formula & space group & case & functional & remark & surface energy per unit area [J/m²] \\
\hline
cubic perovskite SrTaO3 & - & (221) surface & r2SCAN & - & 1.3 \\
Ti6Ge5 & Ibam & (011) surface & LDA & - & 2.0 \\
TiTcGa & I4mm & (105) surface & r2SCAN & may be polar & 2.3 \\
BaMg11Al & C2/m, No. 12 & (041) surface & r2SCAN & - & 0.8 \\
pseudobrookite-type CoTi2O5 & - & (001) surface & r2SCAN+U & - & 1.0 \\
Cu13Ge2 & C2/m & (20-1) surface & r2SCAN & - & 1.4 \\
K6PdGe2 & R-3m & (01-12) surface & r2SCAN & - & 0.2 \\
VMnB3 & Cmcm, No. 63 & (010) surface & r2SCAN & - & 2.4 \\